PBE gives HfWTe8 (space group P422) (-1.5% biaxial strain in the (001) plane) a mean density of states in a window of roughly ±0.2 eV centred on EF of 0.294 states/eV per atom, an E_strained − E_unstrained of 4.005 meV/atom and a mean biaxial stress (tension positive) of -1.468 GPa.
HSEsol predicts that tetragonal ScGaP2O8 (space group P-4) has a calculated energy gap of 6.82 eV.
PBEsol predicts that cubic NiV2 (space group Fm-3m) has a formation energy from the elements of 0.49 eV per atom.
MACE-MPA-0 (machine-learned potential) predicts that rhombohedral InScZnO4 (space group R3m) has a bulk modulus B of 135 GPa.
PBE gives orthorhombic Ge2BiSb3Se8 (space group C222) a mass density of 5.926 g/cm^3, a mean nearest-neighbor separation of 2.831 Å, a lattice parameter along the a axis of 8.148 Å, a b-axis lattice constant of 11.41 Å, a length of lattice vector c of 8.148 Å and a mean distance between the Se site and its first-shell neighbors of 2.873 Å.
PBE+D3(BJ) gives trigonal Al4Se3S (space group P3m1) a mean atomic volume of 23.6 A^3/atom.
SevenNet-l3i5 (machine-learned potential) predicts that trigonal ScLuAl2O6 (space group P-3m1) has a formation energy from the elements of -3.29 eV per atom.
PBEsol gives orthorhombic GaAlN2 (space group Pmn21) (biaxially strained by +1.5% in the (100) plane) a calculated direct band gap of 2.618 eV.
r2SCAN gives a 2D slab of ReWS2Se2 (with the lattice vectors of NbWS2Se2) (remark: doubtful) a work function of 4.62 eV.
LDA predicts that cubic AlGe2TaO6 (space group Fm-3m) (under an applied pressure of 5 GPa) has a mean atomic volume of 10.7 A^3/atom.
WC predicts that perovskite potassium magnesium trifluoride (space group Pm-3m) has a calculated direct band gap of 7.440 eV.
PBE0@PBE gives orthorhombic SnGeO4 (space group Cmmm) (+2.25% shear deformation between [010] and [001]) a calculated direct band gap of 3.071 eV.
MACE-MPA-0 (machine-learned potential) gives monoclinic CoAg2Cu (space group P2/m) (biaxially strained by +0.8% in the (010) plane) a mean atomic volume of 15.1 A^3/atom.
PBE0@PBE predicts that akimotoite (magnesium metasilicate) has a calculated energy gap of 8.62 eV. In the lab, MgSiO3 (enstatite, Pbca) shows a band gap of 8.8 eV (300 K, normal-incidence specular reflectance).
LDA predicts that NbSiC2 (space group P3m1) (+2.4% uniaxial strain along [0001]) has a calculated energy gap of 0.00 eV.
r2SCAN+rVV10 predicts that orthorhombic Cr2PBr2I (space group Pmm2) (NM calculation) has a mean density of states in a window of roughly ±0.2 eV centred on EF of 1.020 states/eV per atom and an energy referenced to the state obtained from a ferromagnetic (FM) initial guess of 1705 meV per Cr atom.